DFT results

When a single Cr adatom at a type-A step edge (square microfacet) of Pt(111) is calculated with transition-state theory on r2SCAN+rVV10 with PBEsol's prefactor (remark: this method missed its lab check on barriers; the slab's magnetism may be an artefact; only a scale, as the barrier is under 3 kT), the single-path rate of terrace migration by hopping at 400 °C is 2.1e+11 s⁻¹.

When a single Bi adatom at a type-A step edge (square microfacet) of Ru(0001) is calculated with transition-state theory on PBEsol (remark: the same calculation in r2SCAN+rVV10 missed its lab check on barriers; only a scale, as the barrier is under 3 kT), the single-path rate of terrace migration by hopping at 400 °C is 1.1e+11 s⁻¹.

We ran transition-state theory on RPBE with PBEsol's prefactor on a single Pt adatom at a B step (with a triangular microfacet) of Pd(111) (remark: the same calculation in r2SCAN+rVV10 missed its lab check on barriers; the adatom is metastable, as it's lower once it enters or rearranges the surface; the slab's magnetism may be an artefact) and found that its single-path rate of terrace migration by hopping at 25 °C is 5.8e+09 s⁻¹, its single-path rate of terrace migration by hopping at 100 °C is 1.8e+10 s⁻¹ and its single-path rate of terrace migration by hopping at 250 °C is 6.7e+10 s⁻¹.

When Mg adatom at a close-packed V(110) step is calculated with transition-state theory on RPBE with PBEsol's prefactor (remark: the same calculation in r2SCAN+rVV10 missed its lab check on barriers; only a scale, as the barrier is under 3 kT), the single-path rate of terrace migration by hopping at 25 °C is 3.1e+11 s⁻¹, the single-path rate of terrace migration by hopping at 100 °C is 4.4e+11 s⁻¹, the single-path rate of terrace migration by hopping at 250 °C is 6.3e+11 s⁻¹ and the single-path rate of terrace migration by hopping at 400 °C is 7.8e+11 s⁻¹.

When a single Rh adatom at a type-A step edge (square microfacet) of Ag(111) is calculated with transition-state theory on r2SCAN+rVV10 (remark: this method missed its lab check on barriers; the adatom is metastable, as it's lower once it enters or rearranges the surface; only a scale, as the barrier is under 3 kT), the single-path rate of terrace migration by hopping at 100 °C is 9.8e+10 s⁻¹, the single-path rate of terrace migration by hopping at 250 °C is 2.1e+11 s⁻¹ and the single-path rate of terrace migration by hopping at 400 °C is 3.1e+11 s⁻¹.

We ran transition-state theory on RPBE with PBEsol's prefactor on Mn adatom at a close-packed Ta(110) step (remark: the same calculation in r2SCAN+rVV10 missed its lab check on barriers; functionals disagree on its spin) and found that its single-path rate of terrace migration by hopping at 25 °C is 1.3e+07 s⁻¹, its single-path rate of terrace migration by hopping at 100 °C is 1.5e+08 s⁻¹, its single-path rate of terrace migration by hopping at 250 °C is 2.4e+09 s⁻¹ and its single-path rate of terrace migration by hopping at 400 °C is 1.1e+10 s⁻¹.

When a single Mn adatom at an A step (with a square microfacet) of Ir(111) is calculated with transition-state theory on r2SCAN+rVV10 (remark: this method missed its lab check on barriers), the single-path rate of terrace migration by hopping at 25 °C is 3.2e+09 s⁻¹, the single-path rate of terrace migration by hopping at 100 °C is 1.2e+10 s⁻¹ and the single-path rate of terrace migration by hopping at 250 °C is 5.6e+10 s⁻¹.

We ran transition-state theory on r2SCAN+rVV10 on a single Mn adatom at a type-A step edge (square microfacet) of Al(111) (remark: this method missed its lab check on barriers; the adatom is metastable, as it's lower once it enters or rearranges the surface; only a scale, as the barrier is under 3 kT) and found that its single-path rate of terrace migration by hopping at 25 °C is 8.2e+11 s⁻¹, its single-path rate of terrace migration by hopping at 100 °C is 9.9e+11 s⁻¹, its single-path rate of terrace migration by hopping at 250 °C is 1.2e+12 s⁻¹ and its single-path rate of terrace migration by hopping at 400 °C is 1.4e+12 s⁻¹.

We ran transition-state theory on PBEsol on a single Zn adatom at a type-A step edge (square microfacet) of Hf(0001) (remark: the same calculation in r2SCAN+rVV10 missed its lab check on barriers) and found that its single-path rate of terrace migration by hopping at 25 °C is 7.3e+09 s⁻¹, its single-path rate of terrace migration by hopping at 100 °C is 2.3e+10 s⁻¹ and its single-path rate of terrace migration by hopping at 250 °C is 8.4e+10 s⁻¹.

We ran transition-state theory on PBEsol with r2SCAN+rVV10's prefactor on a single Ta atom adsorbed at the B step edge (triangular microfacet) of Mg(0001) (remark: the same calculation in r2SCAN+rVV10 missed its lab check on barriers) and found that its single-path rate of terrace migration by hopping at 25 °C is 5.7e+09 s⁻¹, its single-path rate of terrace migration by hopping at 100 °C is 1.7e+10 s⁻¹ and its single-path rate of terrace migration by hopping at 250 °C is 5.9e+10 s⁻¹.

When a single Pd adatom at an A step (with a square microfacet) of Os(0001) is calculated with transition-state theory on PBEsol with r2SCAN+rVV10's prefactor (remark: the same calculation in r2SCAN+rVV10 missed its lab check on barriers), the single-path rate of terrace migration by hopping at 25 °C is 1.6e+08 s⁻¹, the single-path rate of terrace migration by hopping at 100 °C is 1.1e+09 s⁻¹, the single-path rate of terrace migration by hopping at 250 °C is 9.4e+09 s⁻¹ and the single-path rate of terrace migration by hopping at 400 °C is 3.1e+10 s⁻¹.